Co3RhO8 (R-3m) by r2SCAN meta-GGA (remark: doubtful: it includes the strain energy of another functional's geometry) => mixing enthalpy with respect to R-3m CoO2 and R-3m RhO2 17.81 meV atom⁻¹
CoRhO4 (P2/m) by rVV10 (remark: doubtful: the cell and its end members may not have kept one structure) => mixing enthalpy with respect to R-3m CoO2 and R-3m RhO2 19.32 meV atom⁻¹